| crystal | symmetry | case | theory | remark | result |
|---|---|---|---|---|---|
| beta-Si3N4 | - | Si-site Ag | r2SCAN with HSE06 band edges | less sure for a partly filled d or f shell; the host's gap may be too narrow | (+/0) donor level above the valence band 0.43 eV; (+/0) donor level below the conduction band 5.34 eV; (0/−) acceptor level above the valence band 1.31 eV; (0/−) acceptor level below the conduction band 4.46 eV; (−/2−) double acceptor level above the valence band 2.24 eV; (−/2−) double acceptor level below the conduction band 3.53 eV |
| diamond cubic Si | Fd-3m | Ca on Si's site, charge +1, 1 unpaired electron, Ca relaxed off the site, no free-carrier scattering | r2SCAN + T-matrix and Boltzmann transport | this method missed its lab check on dopants that give free carriers; leaves out scattering by the defect's spin or reorientation; rough, as its spin state depends on the k-points; rough, as an atom is too loosely held to be harmonic; its structure depends on the supercell's size | lattice thermal conductivity at 300 K for a defect concentration of 1 × 10¹⁷ cm⁻³ 163 W/m·K; phonon thermal conductivity at 300 K and a defect density of 1 × 10¹⁸ cm⁻³ 153 W/m·K; κ_lat(300 K) at a defect concentration of 1×10¹⁹ cm⁻³ 112 W/m·K; lattice thermal conductivity at 300 K for a defect concentration of 1 × 10²⁰ cm⁻³ 44.4 W/m·K |
| adsorbed CH2C(C)CH2 on β-phase Mo2N(001) with a mixed Mo–N termination | - | - | optB88-vdW//rev-vdW-DF2 | the same calculation in rev-vdW-DF2 missed its lab check | formation energy (reference species: CH4(g), H2(g)) 2.65 eV |
| wurtzite AlN containing 8.33 at.% boron relative to total cations | - | ε = +3% (biaxial), (0001) film, Al44B4N48 SQS supercell, collective wurtzite-to-wurtzite inversion via the layered-hexagonal geometry | LDA | - | P_s along c (ΔP/2) 124.8 μC cm⁻² |